Calculated properties

Formula	Space group	System	Method	Largest lasting moment of a d shell in the paramagnet [μB]	Largest instantaneous moment of a d shell [μB]
MnPb2	I4/mcm	on the lattice of MnSn2	PBEsol+DMFT	3.203	3.417